## zinc telluride ZnTe, -1.6% uniaxial strain parallel to [001]
PET-OMAD-S (machine-learned potential) results
E_strain: 0.815 meV/atom
stress along the uniaxial loading direction (positive for tension): -0.593 GPa

## cobalt sulfide Co3S4 in No. 227, +1.5% uniaxial strain parallel to [001]
MACE-MPA-0 (machine-learned potential) results
E_strain: 1.572 meV/atom
stress along the uniaxial loading direction (positive for tension): 2.352 GPa

## Cs2Ag4Cl4IBr in No. 6, -0.8% uniaxial strain parallel to [001]
CHGNet 0.3.0 (machine-learned potential) results
E_strain: 0.026 meV/atom
stress along the uniaxial loading direction (positive for tension): -0.030 GPa

## aluminum nitride AlN, (0001) in-plane biaxial strain of +1.5%, no out-of-plane cell relaxation
AM05 results
E_strain: 7.224 meV/atom
average in-plane stress (tensile positive): 7.195 GPa

## TiSi3O8 in Cmmm, -2.4% biaxial strain in the (100) plane, other dimensions held
PET-OMAD-S (machine-learned potential) results
E_strain: 23.22 meV/atom
average in-plane stress (tensile positive): -19.42 GPa

## Zn2SnGeO6 in No. 146, (0001) in-plane biaxial strain of -4.5%, no out-of-plane cell relaxation
rigid-ion Morse (force field) results
E_strain: 72.77 meV/atom
average in-plane stress (tensile positive): -28.24 GPa

## Zn2SSe in P3m1, -2.4% biaxial strain in the (0001) plane
MACE-MPA-0 (machine-learned potential) results
E_strain: 10.83 meV/atom
average in-plane stress (tensile positive): -3.409 GPa

## BiSb3Te6 in R3m, -3.6% uniaxial strain along [1-100], other dimensions held
PBE+D3(BJ) results
E_strain: 11.04 meV/atom
stress along the uniaxial loading direction (positive for tension): -3.167 GPa

## W2SSe2Te in No. 8, +3.6% shear, axes [001] and [010]
MACE-MPA-0+D3(BJ) (machine-learned potential) results
E_strain: 5.773 meV/atom
shear component of the stress tensor: 2.428 GPa

## Ti2ZrMoC4 in C2/m, +2.25% biaxial strain in the (001) plane, other dimensions held
PET-OMat-S (machine-learned potential) results
E_strain: 20.18 meV/atom
average in-plane stress (tensile positive): 12.52 GPa

## Pt2SSe3 in No. 8, (100) in-plane biaxial strain of +1.6%, no out-of-plane cell relaxation
LDA results
E_strain: 7.816 meV/atom
average in-plane stress (tensile positive): 4.006 GPa

## lanthanum yttrium aluminum sulfide LaYAl2S6 in No. 155, biaxially strained by +1.2% in the (0001) plane
PBEsol results
E_strain: 2.933 meV/atom
average in-plane stress (tensile positive): 2.043 GPa

## cadmium telluride CdTe, -1.6% uniaxial strain parallel to [001]
r2SCAN results
E_strain: 0.652 meV/atom
stress along the uniaxial loading direction (positive for tension): -0.360 GPa

## WMo5N6 in C2/m, +2% uniaxial strain along [010]
PET-OMAD-S (machine-learned potential) results
E_strain: 4.192 meV/atom
stress along the uniaxial loading direction (positive for tension): 6.865 GPa

## nickel oxide NiO2, isolated sheet, biaxial strain ε∥ = -1.5%
PW91 results
E_strain: 6.437 meV/atom
average in-plane stress σ2D (+ tensile, − compressive): -2.863 N/m

## titanium selenide TiSe2, isolated sheet, biaxial strain ε∥ = -0.5%
PET-OMat-S (machine-learned potential) results
E_strain: 0.399 meV/atom
average in-plane stress σ2D (+ tensile, − compressive): -0.364 N/m

## Fe2PCl, sheet, -0.5% uniaxial strain along a shortest lattice vector
PET-OMat-S (machine-learned potential) results
E_strain: 0.064 meV/atom
uniaxial stress as force per unit width (positive for tension): -0.102 N/m

## titanium niobium nitride Ti7NbN8 in No. 12, +1% uniaxial strain parallel to [100]
PET-OMAD-S (machine-learned potential) results
E_strain: 0.908 meV/atom
stress along the uniaxial loading direction (positive for tension): 3.042 GPa

## β-Ge3N4, (0001) in-plane biaxial strain of +3%, no out-of-plane cell relaxation
MACE-MPA-0+D3(BJ) (machine-learned potential) results
E_strain: 27.52 meV/atom
average in-plane stress (tensile positive): 10.87 GPa

## Ti-Ta-Co compound TiTaCo6 in No. 123, biaxially strained by +4.5% in the (100) plane
MACE-MPA-0 (machine-learned potential) results
E_strain: 29.25 meV/atom
average in-plane stress (tensile positive): 7.706 GPa

## tungsten titanium oxide WTiO4 in No. 65, +0.5% uniaxial strain parallel to [001]
MACE-MPA-0 (machine-learned potential) results
remark: doubtful: it relaxed to a cell whose proportions differ from the given one's by over 8%
E_strain: 0.195 meV/atom
stress along the uniaxial loading direction (positive for tension): 1.039 GPa

## Sn2S3Se in No. 8, (100) in-plane biaxial strain of +1.5%, no out-of-plane cell relaxation
PBE+D3(BJ) results
E_strain: 4.748 meV/atom
average in-plane stress (tensile positive): 2.099 GPa

## cuprite (Cu2O), +4.5% shear, axes [001] and [110]
PET-OMat-S (machine-learned potential) results
E_strain: -0.661 meV/atom
shear component of the stress tensor: -0.499 GPa

## SnGeSi2O8 in No. 47, +1.5% shear, axes [100] and [001]
SevenNet-0 (machine-learned potential) results
E_strain: 0.664 meV/atom
shear component of the stress tensor: 1.472 GPa

## CoRu3Si4 in Pm, -1.5% uniaxial strain along [100]
CHGNet 0.3.0 (machine-learned potential) results
E_strain: 0.782 meV/atom
stress along the uniaxial loading direction (positive for tension): -1.197 GPa

## NbBr4 in C2/m, +1.5% biaxial strain in the (100) plane
rev-vdW-DF2 results
E_strain: 1.562 meV/atom
average in-plane stress (tensile positive): 0.601 GPa

## SiC in No. 166, +0.8% uniaxial strain parallel to [11-20]
MEAM (force field) results
E_strain: 0.740 meV/atom
stress along the uniaxial loading direction (positive for tension): 3.011 GPa

## Fe-Pt-Pd-Ni compound Fe3Pt3Pd2Ni4 in No. 25, +2.25% shear, axes [010] and [100]
EAM (force field) results
E_strain: 1.492 meV/atom
shear component of the stress tensor: 1.694 GPa

## Ga2SeS in No. 156, +2% uniaxial strain parallel to [1-100]
SevenNet-l3i5+D3(BJ) (machine-learned potential) results
E_strain: 2.045 meV/atom
stress along the uniaxial loading direction (positive for tension): 1.429 GPa

## PtNi3Ge2Si2 in No. 6, biaxially strained by -1.5% in the (001) plane
PET-OMat-S (machine-learned potential) results
E_strain: 4.343 meV/atom
average in-plane stress (tensile positive): -3.386 GPa

## Ga5AlSb6 in P3m1, +1.5% biaxial strain in the (11-20) plane, other dimensions held
PBEsol results
E_strain: 4.217 meV/atom
average in-plane stress (tensile positive): 1.610 GPa

## yttrium scandium indium nitride Y3Sc2InN6 in No. 8, +3% shear, axes [100] and [010]
PET-OMat-S (machine-learned potential) results
E_strain: 3.364 meV/atom
shear component of the stress tensor: 2.696 GPa